Calculations on a 2D form of Ge2MoCrTe6 (in-plane uniaxial ε = +2%, ⊥ shortest lattice translation) with PBE yield a maximum atom-resolved spin moment of 2.936 μ_B, a strain energy of 2.395 meV per atom and a σ_2D (uniaxial, tensile positive) of 0.976 N/m. With PBEsol, we obtain for AlTlS2 (P6_3/mmc, #194) a V/N of 20.2 Å³ per atom. With revPBE, we obtain for Mg4N (Pm-3m) a lowest ω_opt(Γ) (< 0 if imaginary) of 214.2 cm⁻¹. With optB88-vdW, we obtain for Sr2HfO4 (I4/mmm, #139) (at the lattice parameters of Sr2TiO4) (remark: without LO-TO splitting) an ω_max(Γ) of 749 cm⁻¹. With r2SCAN, we obtain for Ga3AsSb2 (Cm) (Imm2 order) a calculated energy band gap of 0.33 eV. With r2SCAN, we obtain for In4As3P (P-43m) a V/N of 27.8 Å³ per atom. Calculations on KBiHf2O6 (P4/mmm) with MS2 (remark: doubtful: it includes the strain energy of another functional's geometry) yield an enthalpy of formation of -2.76 eV per atom. Calculations on CrN (P-6m2) (+3.38% shear strain between [1-100] and [11-20]) with PBE yield an average nearest-neighbour interatomic distance of 2.005 Å, a shortest bond length from N to its first coordination sphere of 2.005 Å and a longest center-to-vertex distance in the N coordination polyhedron of 2.036 Å.